DFT results

* AlGaP2 (P-4m2): HSE magnetic moment per atom 0.00 μ_B/atom
* Se3TeZn4 (Pmm2): r2SCAN+rVV10 cell volume per atom 23.8 A^3/atom